DFT results

1. amorphous ternary oxide containing gallium and zinc in a mole ratio of 1 to 1, O atom (neighbours Ga at 1.83 Å (which has 3 O), Zn at 1.97 Å (4 O), Ga at 2.11 Å (5 O); 2.0 Å from the defect) at an O vacancy holding one H (charge 0; as H on metal; the missing O was bonded to 2 Ga and 2 Zn; nearest metals Zn at 1.9 Å, Zn at 2.0 Å, Ga at 2.4 Å, Ga at 2.4 Å and Zn at 3.1 Å): LAK on r2SCAN geometries (remark: a learned potential made the glass; this form is never the stable one in HSE06) s-projected atomic spin population (PAW sphere) 0.010 electrons, spin-up minus spin-down p occupancy of the atom's PAW sphere 0.114 electrons